At the rev-vdW-DF2//r2SCAN+rVV10 level, the reaction Ru(dmbd)(CO)3 → RuC9H10O3* (in which its C bonds to the surface's O; Ru(dmbd)(CO)3 = tricarbonyl(2,3-dimethylbutadiene)ruthenium) on amorphous Al2O3 with no terminating surface groups (1.11 nm² periodic slab model) (remark: not checked against measurements; one patch of a glass that a learned potential made) shows an energy change of reaction from isolated reactants to adsorbed products of -1.09 eV.
According to optB88-vdW//r2SCAN+rVV10, the reaction Mo(C6H6)* + H2 → MoH(C6H6·H)* on hydroxylated monoclinic ZrO2(-111), with 4.5 bridging OH per nm², carrying the product of Mo(C6H6)2 → Mo(C6H6)* + C6H6 (1.33 nm² periodic slab model) (remark: not checked against measurements; the precursor's own reaction is doubtful) has an energy change of reaction from isolated reactants to adsorbed products of -0.31 eV.
According to r2SCAN+rVV10, the reaction Ru(cymene)(chd) → Ru(cymene)* + chd* (Ru(cymene)(chd) = (1,3-cyclohexadiene)(p-cymene)ruthenium) on clean molybdenum (110) surface (1.12 nm² periodic slab model) (remark: not checked against measurements) has an annealed-surface reaction energy, separated reactants to adsorbed products of -4.62 eV.
At the r2SCAN+rVV10 level, the reaction Ge-H* + GeCl4 → Ge-GeCl3* + HCl on Si0.5Ge0.5(100)-(2×1):H (1 H per dimer atom) (1.22 nm² periodic slab model) (remark: not checked against measurements; one random arrangement of the alloy) shows an overall reaction energy, separated reactants to separated products of -0.42 eV.
According to optB88-vdW//r2SCAN+rVV10, the reaction Ru(tmm)(CO)3 → Ru(tmm)(CO)2* + CO* (Ru(tmm)(CO)3 = tricarbonyl(trimethylenemethane)ruthenium) at a full inhibitor layer of 1,3-diisopropylimidazol-2-ylidene (bound by IiPr → C9H15N2* + ½ H2; 1.9 per nm²), less one molecule per cell, on bare Ru(0001) (1.57 nm² cell) (remark: not checked against measurements) has an energy change of reaction from isolated reactants to adsorbed products of -3.48 eV.
According to r2SCAN+rVV10, the reaction [C4H9S]* + HfCl4 → Cl* + [C4H9S]HfCl3 at a full inhibitor layer of butanethiol (bound by BuSH → C4H9S* + ½ H2; 5.7 per nm²) on clean iridium (111) surface (1.59 nm² periodic slab model) (remark: not checked against measurements) has an energy change of reaction from isolated reactants to adsorbed products of 0.51 eV and an overall reaction energy, separated reactants to separated products of 1.57 eV.
At the optB88-vdW//r2SCAN+rVV10 level, the reaction HfCp(NMe2)3 → Hf(C5H5)(NMe2)2* + NMe2* (HfCp(NMe2)3 = (cyclopentadienyl)tris(dimethylamido)hafnium) on distorted bare cubic TaN(100) surface (1.54 nm² periodic slab model) (remark: not checked against measurements; a structure isn't fully relaxed; its electronic state is in doubt; the ideal slab's distortion is peculiar to this cell) shows an energy change of reaction from isolated reactants to adsorbed products of -3.71 eV.
According to r2SCAN+rVV10, the reaction HfCl4 → HfCl3* + Cl* at a full inhibitor layer of trimethoxy(propyl)silane (bound by Si(nPr)(OMe)3 → SiC6H15O3* + ½ H2; 1.4 per nm²) on bare Co(0001) (1.47 nm² cell) (remark: not checked against measurements) has an energy change of reaction from isolated reactants to adsorbed products of -1.66 eV.
At the optB88-vdW//r2SCAN+rVV10 level, the reaction [C4H9S]* + Ru(tmm)(CO)3 → [C4H9S]Ru(tmm)(CO)2* + CO (Ru(tmm)(CO)3 = tricarbonyl(trimethylenemethane)ruthenium) at a full inhibitor layer of butanethiol (bound by BuSH → C4H9S* + H*; 4.4 per nm²) on NiSi(010) (bare, space group Pnma, shortest axis b) (1.13 nm² periodic slab model) (remark: not checked against measurements; the slab has a lower form) shows an energy change of reaction from isolated reactants to adsorbed products of 1.17 eV and an overall reaction energy, separated reactants to separated products of 1.84 eV.
At the rev-vdW-DF2//r2SCAN+rVV10 level, the reaction MoCl5 → MoCl4* + Cl* (opening one of the surface's Si-Si bonds) on Si(100)-(2×1) with two Cl per dimer, one on each dimer atom (1.18 nm² periodic slab model) (remark: not checked against measurements; the path runs on past a lower product) shows an energy change of reaction from isolated reactants to adsorbed products of 0.86 eV.
At the rev-vdW-DF2//r2SCAN+rVV10 level, the reaction butanal → butanal* (bound by its C and its O, with one of the surface's OH pulled off it and onto the C) on Cu native-oxide surrogate, Cu2O(100) with 5.6 bridging OH per square nanometer (1.43 nm² periodic slab model) (remark: not checked against measurements) shows an energy change of reaction from isolated reactants to adsorbed products of -0.73 eV.
At the r2SCAN+rVV10 level, the reaction Ru(PhEt)(Et-chd) → C16H21Ru* + H* (by C-H scission; Ru(PhEt)(Et-chd) = (1-ethyl-1,4-cyclohexadiene)(ethylbenzene)ruthenium) on amorphous MoO3 with 4.1 OH per nm² (a model of molybdenum's native oxide) (1.46 nm² cell) (remark: not checked against measurements; one patch of a glass that a learned potential made) shows an energy change of reaction from isolated reactants to adsorbed products of -2.03 eV.